{"formula": "hydroxylated anatase TiO2(001) (4.7 terminal OH per nm²) with adsorbed AsH3", "case": "intact molecule, surface coverage 0.78 nm^-2", "xc": "r2SCAN+rVV10", "remark": "the real surface's reconstruction is left out", "Q_Bader(adsorbate), net [e]": 0.06, "VL shift upon adsorption [eV]": -0.18}